compound	symmetry	system	method	remark	result
monoclinic ZrO2	#14	Ca substitutional on Zr (Ca_Zr), total spin moment of 0 μB in the 0 charge state and 1 μB in the -1 charge state	r2SCAN	one charge is never the lowest (negative U); this method missed its lab check	trap level Et − Ev (0/-) 0.73 eV; trap depth Ec − Et (0/-) 3.42 eV
Si(100)-p(2×2) (clean, buckled dimers)	-	Cl atom (in BCl2; bonded to B; one of 2 alike) of reacted BCl3 (split into BCl2 (on Si) and Cl (on Si)), 0.85 nm⁻² coverage	PBEsol ΔSCF on r2SCAN+rVV10 geometries	not checked against measurements; other products may be lower	ΔEB(Cl 2p3/2) relative to B-bonded Cl in BCl3 gas -1.94 eV
gaseous Mo(NtBu)Me2	-	name: (tert-butylimido)dimethylmolybdenum	r2SCAN-D4//ωB97X-D3(BJ)	the singlet is spin-contaminated, so the true gap may differ much	ΔE_elec(singlet − triplet) 0.27 eV
gaseous Ti(N(CH3)2)2Cl2	-	partial pressure 10 Pa in 100 Pa of N2	unimolecular rate theory on r2SCAN-D4//PBE0-D3(BJ)	the same calculation in ωB97M-V missed its lab check on main-group rates	log₁₀ of the overall single-step unimolecular decomposition rate (s⁻¹) at 100 °C -12.8; log₁₀ of the overall single-step unimolecular decomposition rate (s⁻¹) at 200 °C -6.1; log₁₀ of the overall single-step unimolecular decomposition rate (s⁻¹) at 300 °C -1.7; log₁₀ of the overall single-step unimolecular decomposition rate (s⁻¹) at 400 °C 0.5; thermal decomposition temperature, defined by k = 0.01 s⁻¹ for total one-step unimolecular decomposition 295 °C
reaction Ti(CH3CH(CH3)O)* + H* → Ti* + CH3CH(CH3)OH* on Si-terminated C54-TiSi2(111)	-	-	harmonic transition-state theory on optB88-vdW//rev-vdW-DF2	the same calculation in rev-vdW-DF2 missed its lab check on barriers; the saddle is only one stage's, and another may be higher; DFT didn't follow the whole path	log₁₀(k1/s⁻¹), forward step, per site with θ = 1 for each adsorbed reactant, T = 200 °C -8.7; log₁₀(k1/s⁻¹), forward step, per site with θ = 1 for each adsorbed reactant, T = 300 °C -4.9; log₁₀(k1/s⁻¹), forward step, per site with θ = 1 for each adsorbed reactant, T = 400 °C -2.2; log10(k_rev/s⁻¹) at 300 °C, per site at unit coverages 11.7
α-Al2O3	R-3c	Rh on Al's site, neutral, 1e20 defects/cm³, averaged over directions	HSE06 (partly with r2SCAN force constants) + T-matrix and Boltzmann transport	the same calculation in r2SCAN missed its lab check	phonon thermal conductivity at 300 K with the defect's mass mismatch but unchanged force constants 29.7 W/m-K; κL (300 K, defect IFC perturbation only) 35.2 W/m-K
AlMe2Cl adsorbed on α-quartz SiO2(0001) with 9.7 geminal silanols per nm²	-	molecularly adsorbed at 0.70 per nm²	rev-vdW-DF2//r2SCAN+rVV10	the same calculation in r2SCAN+rVV10 missed its lab check	E_ads (vs. ½ [AlMe2Cl]2) -0.50 eV
non-crystalline In-Zn oxide of metal composition In:Zn = 5:1	-	O atom (bonded to 3 In at 2.08 to 2.11 Å), undefected host, quenched structure no. 2	LAK on r2SCAN geometries	such values missed their lab check; a learned potential made the glass	C_Q(¹⁷O) 4.10 MHz
amorphous In-Ga-Zn-O (In:Ga:Zn = 4:1:1)	-	O atom (bonded to 2 In and 1 Ga; 2.76 Å from the defect) at an O vacancy holding two H (charge 0; as two H on metals; the missing O was bonded to 3 In and 1 Ga; nearest metals In at 2.2 Å, In at 2.2 Å, In at 2.2 Å, Ga at 2.3 Å and In at 3.1 Å)	r2SCAN	not checked against measurements; a learned potential made the glass; with the core hole its sign may differ	initial-state oxygen 1s core-electron binding energy minus its mean value in the film without defects 0.49 eV; initial-state O 1s core-level binding energy shift relative to the same atom in the defect-free structure 0.32 eV
orthorhombic Zn11Y3	#71	r2SCAN-relaxed structure, a < b < c	r2SCAN with spin–orbit coupling	-	vF (Fermi-surface average) 5.80 ×10⁵ m/s
the gas-phase abstraction Nb((CH3)3CN)(N(CH3)2)3 + H → Nb(CH3C(CH2)(CH3)N)(N(CH3)2)3 + H2	-	-	ωB97X-D3(BJ)	-	298 K reaction entropy at 1 bar 43.1 J/(mol K); zero-point energy correction to the reaction enthalpy -13.0 kJ/mol
gaseous Si(NHtBu)2	-	name: bis(tert-butylamido)silicon	ωB97X-D3(BJ)	-	zero-point energy 7.603 eV
melt-quenched amorphous InGaZnO4 (quench rate 270 K/ps)	-	Ga atom (bonded to 4 O at 1.80 to 1.89 Å), undefected host, quenched structure no. 6	r2SCAN	such values missed their lab check; a learned potential made the glass	gallium-71 quadrupolar coupling C_Q 21.0 MHz; η (EFG) 0.63
reaction Pt(MeCp)(CH3)* → Pt(MeCp)* + CH3* on Si-terminated PtSi(011) (axes b < a < c)	-	-	harmonic transition-state theory on optB88-vdW//rev-vdW-DF2	the same calculation in rev-vdW-DF2 missed its lab check on barriers	base-10 logarithm of the forward reaction rate constant in s⁻¹ at 200 °C 10.7; base-10 logarithm of the forward reaction rate constant in s⁻¹ at 300 °C 11.1; base-10 logarithm of the forward reaction rate constant in s⁻¹ at 400 °C 11.4; log10(k_rev/s⁻¹) at 300 °C, per site at unit coverages 0.7
a-Si3N4 with 4.3 NH2/nm² and 4.3 NH/nm²	-	reaction [C2H3O2]* + Hf(MeCp)2Me2 → Me* + [C2H3O2]Hf(MeCp)2Me (Hf(MeCp)2Me2 = dimethylbis(methylcyclopentadienyl)hafnium) at a full inhibitor layer of acetic acid (bound by AcOH + NH2* → C2H3O2* + NH3; 4.3 per nm²), A = 1.16 nm² per cell	HSE06-D3(BJ)//r2SCAN+rVV10	not checked against measurements; an unconfirmed saddle; its edge-sharing tetrahedra may be unusually reactive; one patch of a glass that a learned potential made; the slab has a lower form	energy of the transition state with respect to the separated reactants 1.60 eV; transition-state energy relative to the adsorbed state 2.59 eV
rhombohedral YOF	-	B substitutional on F (B_F)	r2SCAN with HSE06 band edges	a charge may not be stable; the carriers may be the host's own	lowest charge state that is stable -4 e
amorphous In-Ga-Zn-O (In:Ga:Zn = 10:1:1)	-	O atom (bonded to 3 In and 1 Zn; 3.56 Å from the defect) (the higher in coupling of 2 such) at an O vacancy (charge +2; the missing O was bonded to 3 In; nearest metals In at 2.4 Å, In at 2.6 Å, In at 2.9 Å, In at 2.9 Å and Zn at 3.2 Å)	r2SCAN	such values missed their lab check; a learned potential made the glass	C_Q(¹⁷O) 3.67 MHz; η (EFG) 0.59
CH2-bridged OSG (SiCOH) with CH2 at 25% of the bridging sites (modeled as Si32C16O48H32)	-	one CO2 molecule, at one cell's bottleneck, in a ring of 7 Si and 7 O atoms, centred 2.45 Å from the nearest atom of the undisturbed glass, closest contact O to H 2.58 Å, at the transition state	r2SCAN+rVV10	the glass is a bond-switching model	net Bader charge on the molecule -0.03 e; greatest distance between bonded atoms of the molecule 1.171 Å; Δr_max of the host atoms 0.30 Å; distortion energy of the glass matrix 0.17 eV
H interstitial in amorphous In-Ga-Zn-O (In:Ga:Zn = 3:2:1)	-	N = 174 atoms, sample 4, EF − E_CBM = 0, with respect to ½H2	r2SCAN	a learned potential made the glass; the activation energy is too high, to judge by measurements	ΔEf(min) + ΔEm(long-range) for charge state +1 -0.20 eV
hexagonal HfB2	#191	vacancy-mediated Ru diffusion, substitutional on the Hf site, paired with V_Hf	RPBE on r2SCAN geometries	not checked against measurements; may not be converged with the cell's size	vacancy–solute binding energy, positive for attraction 0.60 eV
isolated slab with 2 metal-atom layers built from bulk P21/c Hf0.5Zr0.5O2 in the (010) orientation	-	alternating Hf and Zr planes, bare surfaces	r2SCAN on r2SCAN+rVV10 geometries	not checked against measurements; it may have no barrier to the lower form; only metastable	E_surf (mean of both faces) 2.19 J/m^2; ΔE vs. bulk monoclinic (P21/c) 1816.7 meV per cation; absolute electrostatic potential energy difference between the vacuum regions on either side of the slab 0.25 eV
the reaction Ta((CH3)3CN)(N(CH3)2)2(NH3)* → Ta((CH3)3CN)(N(CH3)2)2* + NH3* on N-terminated ε-TaN(10-11)	-	-	optB88-vdW//rev-vdW-DF2	this method puts whole depositions too far uphill	surface reaction energy ΔE, each adsorbate in its own cell -1.35 eV
180° ferroelectric domain wall lying in the (21-30) plane of wurtzite Al0.667Ga0.333N	-	IDB* with kinks 2.5 u.c. apart, migration step = shift of the existing kinks, one random sample, N = 216 sites	r2SCAN+rVV10	-	Al mean bond length (domain interior) 1.891 Å; Ga mean bond length (domain interior) 1.942 Å; average aluminum bond length at the domain wall 1.885 Å; average gallium bond length at the domain wall 1.934 Å
dissociation of an isolated TaCl3Br molecule into TaCl3 and Br⁻ upon capture of a free electron	-	-	CCSD(T)//ωB97X-D3(BJ)	not checked against measurements; a ground state's spin is unsure	thermochemical onset at 0 K 0.34 eV
cubic Cu	#225	Ru-Cl complex formed by replacing two Cu atoms with one Ru and one Cl, supercell of 108 sites, pair distance 3.86 Å, ideal sites 3.57 Å apart, 4 shared host neighbours	PBEsol on rescaled r2SCAN geometries	the same calculation in r2SCAN missed its lab check on indium's pairs in Cu and Ag; the interaction reaches far, so further shells and periodic images may matter; may not be converged with the k-mesh	binding energy Eb (positive values indicate an attractive interaction) -0.035 eV
CH3CHCH2 adsorbate on Mo(110)	-	-	optB88-vdW//rev-vdW-DF2	the same calculation in rev-vdW-DF2 missed its lab check	adsorption energy (negative values indicate binding) -1.62 eV; formation energy with CH4(g) and H2(g) as reference states 1.18 eV
free-standing (101) slab of tetragonal (P42/nmc) Hf0.5Zr0.5O2 with 6 cation layers	-	indexed on a 3.6 × 3.6 × 5.2 Å cell, Hf and Zr in alternate planes, bare, doped with 1 Ge for Hf per 45 Å² cell, dopants in the outermost cation layer	one-shot HSE06 on r2SCAN+rVV10 orbitals and geometries	the same calculation in r2SCAN+rVV10 missed its lab check	segregation energy from the film's middle (negative if favorable) 0.048 eV per Ge
dissociation of adsorbed SiH2F into adsorbed SiH2 and F on Ru(0001)	-	-	r2SCAN+rVV10//rev-vdW-DF2	not checked against measurements	surface reaction energy ΔE, each adsorbate in its own cell 1.11 eV
oxygen vacancy (V_O) close to the interface between amorphous SiO2 and amorphous InGaZnO4 (model 2)	-	6.6 Å into the a-InGaZnO4 from interface 1	TASK	one site in one model; shallow levels aren't counted; a nearby site is lower; a lower state of another sort isn't counted; a lower structure may be missing	stable charge state q at EF = EV (amorphous InGaZnO4) 2 e; stable charge state at the CBM of amorphous InGaZnO4 0.00 e
gaseous OsI3	-	name: osmium triiodide	ωB97X-D3(BJ)	-	Hirshfeld charge on Os 0.11 e; least positive Hirshfeld partial charge among the iodine atoms -0.06 e; maximum Hirshfeld partial charge among the I atoms 0.02 e; Hirshfeld spin population on the Os atom 2.23; Hirshfeld Nα − Nβ for each I atom 0.26
cubic PtCu3	#221	(111) SESF, formed by 1/3[-1-12] slip on both of two consecutive planes	LDA on r2SCAN geometries	the same calculation in r2SCAN missed its lab check	fault energy per unit area 91.9 mJ/m²
non-crystalline HfO2 with 6.7 surface OH groups per square nanometer	-	reaction HfCl4 → HfCl3* + Cl* at a full inhibitor layer of hexanethiol (bound by HexSH + OH* → C6H13S* + H2O; 4.2 per nm²), less one molecule per cell,, A = 1.19 nm² per cell	ωB97M-V//r2SCAN+rVV10	not checked against measurements; one patch of a glass that a learned potential made	reaction energy from the separated reactants to the adsorbed products -1.54 eV